Calculated properties

PBE predicts that Hg2PBr (11-20) (R3m) (slab thickness = 6.5 Å) has an E_vac − E_VBM of 5.76 eV.
LAK predicts that Mg5ZnO6 (Cmmm) has a theoretical smallest valence-to-conduction band gap at the same k-point of 5.072 eV.
HSE06@PBE predicts that ordered Ba3Si0.5Ge0.5O5 (I-42m) has a theoretical electronic band gap of 4.76 eV.
optB88-vdW gives Pd4Ni2SnGe2 (Pm) (remark: doubtful: the cell and its end members may not have kept one structure) an excess enthalpy over a mechanical mixture of Amm2 Pd4Ni2Ge3 and Amm2 Pd4Ni2Sn3 of -11.78 meV atom⁻¹.
PET-MAD-S 1.6 (machine-learned potential) gives RbBr (110) (Pm-3m) (slab thickness = 5.6 Å) a γ_surf of 0.19 J m-2.
MACE-MPA-0 (machine-learned potential) gives Mg2H4MoWO10 (P1) a cell volume per atom of 12.5 Å3/atom.
PBE predicts that orthorhombic Ni3Sn2 (001) (slab thickness = 12.3 Å) has a workfunction of 4.57 eV.
PBEsol gives WGeSi (100) (C2/m) (slab thickness = 12.4 Å) a γ_surf of 2.19 J m-2.